Calculated properties

Sc on a lattice site in silicon-I (q = +1, with off-site relaxation of the scandium atom) was studied in r2SCAN (remark: rough, as its electronic state depends on the k-points; rough, as an atom is too loosely held to be harmonic; sensitive to a small gap between the defect's levels), where its Sc–Si bond-stretching force constant (closest Si atom among the neighbours of Sc and of its original site) equals 6.3 eV/Å², its longitudinal force constant between Sc and the 2nd nearest of the Si atoms neighboring it or its starting site equals 5.1 eV/Å² and its radial force constant for the 3rd to 4th shortest Sc–Si contacts (counting Si atoms neighbouring Sc or its unrelaxed site) equals 5.2 eV/Å².